First-principles data

Q: What does PBEsol give for HfZr3C4 (Pm-3m)?
A: The bulk modulus is 240 GPa.